Calculated properties

## CaZnAl (C2/m, monoclinic)
r2SCAN results
bulk modulus K: 53 GPa